MgMn₂S₄ (P2/m) by r2SCAN => elastic modulus c46 3.6 GPa
Sr2ScAlS5 (Cmc21) by HSE06 => theoretical direct band gap 3.12 eV, bandgap calculated with spin–orbit coupling (SOC) 2.96 eV
NaAgPuCl₆ (P-31c) by r2SCAN+rVV10 => volume per atom 25.9 Å^3/atom
La₂PdAg₃Sn₄ (P-4m2) by r2SCAN => volume per atom 24.2 Å^3/atom
CoSe₂ (P-3m1) by r2SCAN+rVV10 => d_NN(Co–Se) 2.35 angstrom
Sc₃NbCo₄ (I4/mmm) by r2SCAN => bare conduction-electron plasma energy E_p 3.71 eV, unscreened plasma energy (minimum over polarisation directions) 3.50 eV, lowest volume plasmon energy E_p 14.43 eV, solar absorptance α_s (opaque) 48 %, fraction of daylight transmitted by a 10-nm-thick film 20 %, width of the hyperbolic region 0.00 eV
Ta₄WMn₅ (P4/mmm) by r2SCAN => 5d orbital population per Ta atom (occupied states) 4.0, occupied Ta 5d band center relative to the Fermi level -3.11 eV, 5d orbital population per W atom (occupied states) 4.9, occupied W 5d band center relative to the Fermi level -3.64 eV, 3d orbital population per Mn atom (occupied states) 6.0, occupied Mn 3d band center relative to the Fermi level -2.28 eV
MgHfPt₄Si₂ (Amm2) by r2SCAN => compression modulus 192 GPa
TlAtCl₄ (Fddd) by HSE06 => theoretical direct band gap 2.86 eV, bandgap calculated with spin–orbit coupling (SOC) 2.78 eV, theoretical direct gap E_g,dir with spin-orbit coupling included 3.22 eV
CsKGeSe2S (C2/m) by r2SCAN + SOC => E_g (r2SCAN+SOC) 2.13 eV
Ca2PdPtZn (Imm2) by r2SCAN => modulus of elasticity in shear 33.0 GPa, modulus of elasticity in tension 86.7 GPa, Poisson's ratio ν 0.31, theoretical density 7.07 g/cm³, bulk modulus of elasticity 75.8 GPa, elastic anisotropy (universal index) 0.42
Ni₄Pt₅ (P1) by r2SCAN => compression modulus 222 GPa
KLaPdO₃ (C2/m) by r2SCAN shifted to the HSE06 gap => theoretical onset–gap separation (E_onset − E_gap) 1.12 eV, photon energy hν at the 10 per micron onset of direct absorption 3.55 eV, α at 589 nm (direct transitions only) 0.00 per μm, limiting efficiency of a 0.5-micrometre-thick solar cell based on the direct absorption spectrum 2.9 %
WMoNi4 (Pmmm) by r2SCAN => volume-normalised absorption cross-section of a small spherical particle in water over 400–700 nm 8.2 μm²/μm³, volume-normalised absorption cross-section of a small spherical particle in water over 700–1350 nm 3.3 μm²/μm³
PdAu3Zn4 (Pmma) by r2SCAN => partial DOS of Pd 4d states at E_F per eV and Pd atom 0.20, partial DOS of Au 5d states at E_F per eV and Au atom 0.061, partial DOS of Zn 3d states at E_F per eV and Zn atom 0.006
NaCeOsH₆ (F-43m), 189Os Mössbauer spectrum by r2SCAN => Os isomer shift relative to a ¹⁸⁹Ir source -0.02 mm/s, Os quadrupole coupling constant 0.00 mm/s
K4CeTb3S8 (R-3m) by r2SCAN+rVV10 shifted to the HSE06 gap (remark: 4f levels left out) => photon energy hν at the 1 per micron onset of direct absorption 3.15 eV, theoretical onset–gap separation (E_onset − E_gap) 0.34 eV, photon energy hν at the 10 per micron onset of direct absorption 5.46 eV, α at 589 nm (direct transitions only) 0.00 per μm, limiting efficiency of a 0.5-micrometre-thick solar cell based on the direct absorption spectrum 2.9 %
Sr₂IrPdIn₄ (Amm2) by r2SCAN => bare conduction-electron plasma energy E_p 4.02 eV, unscreened plasma energy (minimum over polarisation directions) 3.29 eV, lowest volume plasmon energy E_p 11.57 eV, plasmonic quality factor −ε_1/ε_2 at 633 nm 0.24, solar absorptance α_s (opaque) 42 %, fraction of daylight transmitted by a 10-nm-thick film 34 %
V₁₀Si₆B (P-31m) by r2SCAN => elastic modulus c11 431 GPa, elastic modulus c12 126 GPa, elastic modulus c13 98.0 GPa, elastic modulus c33 413 GPa, elastic modulus c44 135 GPa, elastic modulus c15 18.2 GPa
Pd₇AuSb₂ (I4/mmm) by r2SCAN => Re(ε) at 633 nm -6.4, ε″(633 nm) 16
Sc₁₂Ni₅In (Immm) by r2SCAN => Bader volume averaged over Sc sites 15.1 Å3, Bader volume averaged over Ni sites 26.4 Å3, Bader volume averaged over In sites 41.4 Å3
Cu2ZnSiTe2Se2 (C2) by r2SCAN => first-order pressure coefficient of the electronic gap 59.5 meV/GPa, theoretical band gap volume deformation potential -3.76 eV, theoretical rate of change of the minimum vertical gap with the natural logarithm of volume -3.76 eV, bulk modulus of elasticity 63.2 GPa
CsNaThCl₆ (P-31c) by r2SCAN+rVV10 => d_NN(Th–Cl) 2.69 angstrom, d_NN(Na–Cl) 2.78 angstrom, d_NN(Cs–Cl) 3.44 angstrom
LaWN₃ (R3m) by r2SCAN => cohesive energy including spin-orbit coupling 6.36 eV atom⁻¹